Computed values

compound & symmetry & system & theory & work function [eV] \\
\hline
YbPdBi & F-43m & (110) surface, 9.4 Å film & BLYP & 3.53 \\